rhombohedral Y$_{4}$Ir$_{2}$Pd [R$\bar{3}$m, rhombohedral], substitutional zirconium impurity at the yttrium site (7-fold site), 1/16 substitution by r²SCAN+SOC → density of states within about 0.4 eV of the Fermi level 0.506 states/eV per atom
tetragonal SrZnCl$_{4}$ [I4$_{1}$/a, tetragonal], (001) facet, 7.1-Å-thick slab by PET-OMAD-S (machine-learned potential) → surface energy 0.19 J/m²
cubic CaLaPdAu [F$\bar{4}$3m, cubic] by r2SCAN → density of states within about 0.2 eV of the Fermi level 0.585 states/eV per atom, mean Fermi velocity 5.849 10⁵ m/s
Zr2O [P42/mnm], (001) surface, 9.8 Å film by HSE12s → density of states within about 0.2 eV of the Fermi level 0.573 states/eV per atom
monoclinic RuTlOCl$_{4}$ [C2/m, monoclinic], 2D form, 1-layer-thick film by LDA (remark: doubtful) → density of states within about 0.2 eV of the Fermi level 0.408 states/eV per atom
monoclinic Ga$_{4}$AlN$_{3}$P$_{2}$ [C2, monoclinic], (100) facet, 7.7-Å-thick slab by vdW-DF3-opt2 (remark: doubtful: it includes the strain energy of another functional's geometry) → surface energy 1.77 J/m²
ScTi2Ir9 [P4/mmm] by PBEsol → energy of formation -0.68 eV per atom
monoclinic AgBiW$_{2}$O$_{8}$ [C2/m, monoclinic], neutral oxygen monovacancy (site 2 of 5), 24-atom supercell, referenced to the pure elements by r²SCAN+D3(BJ) (remark: doubtful: it includes the strain energy of another functional's geometry) → defect formation energy 4.49 eV